First-principles data

Within DFT (r2SCAN), the (112) surface of DyPdCd2 (Cmcm) is found to have a surface energy of 1.08 J/m².
The (0001) surface of TiV3Ga2C2 (P3m1) was studied in DFT (r2SCAN), where its surface energy equals 2.48 J/m².
The (31-1) facet of Ir4Al13 (C2/m) was studied in DFT (r2SCAN) (remark: perhaps lowered by a distortion), where its surface energy equals 1.44 J/m².
The (10-2) facet of AgC3O5N5 (P2_1/c) was studied in DFT (r2SCAN), where its surface energy equals 0.14 J/m².
The (310) facet of Mn4C (Pm-3m) was studied in DFT (r2SCAN), where its surface energy equals 2.07 J/m².
Within r²SCAN+rVV10, the (331) facet of ZB InP (remark: may be polar) is found to have a surface energy of 1.11 J/m². Experimentally, InP (F-43m) has a surface energy of 0.86 J/m² ((110) face, fracture surface energy).
Within DFT (r2SCAN), the (211) surface of Hf3Al3C (Fd-3m) is found to have a surface energy of 1.94 J/m².
Within DFT (r2SCAN), the (10-10) facet of gamma-MoC (P-6m2) is found to have a surface energy of 3.10 J/m².
The (001) surface of Y5CuTe4 (I4/m) was studied in r²SCAN+rVV10, where its surface energy equals 0.66 J/m².
The (010) facet of Mg3ZnO4 (Cm) was studied in DFT (r2SCAN), where its surface energy equals 1.45 J/m².
The (116) facet of Ir4Zn3Si (I4/mmm) was studied in DFT (r2SCAN), where its surface energy equals 2.10 J/m².
The (010) facet of GaTi8Nb8Sb7O48 (P1) was studied in DFT (r2SCAN), where its surface energy equals 0.96 J/m².
The (110) facet of RhBe (Pm-3m) was studied in DFT (r2SCAN), where its surface energy equals 2.43 J/m².
The (11-21) facet of YPt2B (P6_222) was studied in DFT (r2SCAN), where its surface energy equals 1.75 J/m².
The (013) facet of ZnGaPbSb3 (Imm2) was studied in r²SCAN+rVV10 (remark: perhaps lowered by a distortion), where its surface energy equals 0.62 J/m².
Within DFT (r2SCAN), the (010) facet of Be15FeO16 (Cm) is found to have a surface energy of 2.55 J/m².
The (10-2) surface of C2SO4F4 (P21/c) was studied in r²SCAN+rVV10, where its surface energy equals 0.12 J/m².
The (0001) facet of Au2Sb3 (R-3m) was studied in r²SCAN+rVV10, where its surface energy equals 0.59 J/m².
Within r²SCAN+rVV10, the (001) facet of Ag2WSe4 (I-42m) is found to have a surface energy of 0.17 J/m².
The (010) surface of FeAsSe (P21/c) (no spin) was studied in DFT (r2SCAN), where its surface energy equals 1.14 J/m².
The (100) surface of Sr2InReO6 (P21/c) was studied in DFT (r2SCAN), where its surface energy equals 0.64 J/m².
Within r²SCAN+rVV10, the (02-21) surface of ferroelectric LiTaO3 (R3c) is found to have a surface energy of 1.61 J/m².
The (101) surface of Ag2MgSiO4 (I-4) was studied in DFT (r2SCAN) (remark: may be polar), where its surface energy equals 1.01 J/m².
Within r²SCAN+rVV10, the (011) surface of Ba2Ge2Te5 (Pna21) is found to have a surface energy of 0.43 J/m².